{"compound": "H-covered 4H-SiC(000-1)", "system": "reaction SiH2Cl2(g) + H* → SiH2Cl* + HCl(g) (exchange with a surface group; the two bonds swap partners) at a surface C atom, 0.98 nm² cell", "method": "transition-state theory on rev-vdW-DF2//r2SCAN+rVV10", "remark": "not checked against measurements", "log10 of the reaction rate per free site (s⁻¹) from the gas phase at 1 Torr and 1100 °C": -5.9, "log10 of the reaction rate per free site (s⁻¹) from the gas phase at 1 Torr and 1350 °C": -4.6, "log10 of the reaction rate per free site (s⁻¹) from the gas phase at 1 Torr and 1600 °C": -3.7}
{"compound": "Cl-passivated Ge(001)-(2×1)", "system": "reaction SiH4(g) + Cl* → SiH3* + HCl(g) (exchange with a surface group; the two bonds swap partners) at a surface Ge atom, A = 2.56 nm² per surface cell", "method": "transition-state theory on r2SCAN+rVV10", "remark": "not checked against measurements", "log10 of the reaction rate per free site in s⁻¹ from the gas at 1 Torr and 300 °C": -9.0, "log10 of the reaction rate per free site in s⁻¹ from the gas at 1 Torr and 400 °C": -7.2, "log10 of the reaction rate per free site in s⁻¹ from the gas at 1 Torr and 500 °C": -5.8}
{"compound": "fluorinated w-ZnO(10-10) (11.9 F/nm²)", "system": "ligand transfer F* + SiHCl(CH3)2 → H* + SiFCl(CH3)2, which hands H to a top Zn atom (originally bonded to 4 F and 1 O), surface area of 1.34 nm² per cell", "method": "transition-state theory on r2SCAN+rVV10", "remark": "this method missed its lab check on barriers; other bonds change too; the surface is metastable, as it has a lower form", "log10 of the reaction rate per free site (s⁻¹) from the gas at 1 Torr and 150 °C": 0.4, "log10 of the reaction rate per free site (s⁻¹) from the gas at 1 Torr and 250 °C": 0.4, "log10 of the reaction rate per free site (s⁻¹) from the gas at 1 Torr and 350 °C": 0.4, "log10 of the rate coefficient in s⁻¹ for crossing the activation barrier from the adsorbed state, 150 °C": 5.6, "log10 of the rate coefficient in s⁻¹ for crossing the activation barrier from the adsorbed state, 250 °C": 6.9, "log10 of the rate coefficient in s⁻¹ for crossing the activation barrier from the adsorbed state, 350 °C": 7.8}
{"compound": "(111) surface of silicon with one F atop every top-layer Si atom", "system": "etch step (*Si)3Si• + CF4(g) → (*Si)3SiF + CF3(g) (the dangling bond taking F from CF4), surface area of 1.15 nm² per cell", "method": "transition-state theory on HSE06-D3(BJ)//r2SCAN+rVV10", "remark": "this method missed its lab check on barriers; semilocal DFT tends to lower or remove radicals' barriers", "log10 of the reaction rate per free site (s⁻¹) from the gas at 1 Torr and 25 °C": -18.8, "log10 of the reaction rate per free site (s⁻¹) from the gas at 1 Torr and 250 °C": -9.2, "log10 of the reaction rate per free site (s⁻¹) from the gas at 1 Torr and 600 °C": -3.9, "log10 of the rate coefficient in s⁻¹ for crossing the activation barrier from the adsorbed state, 25 °C": -10.3}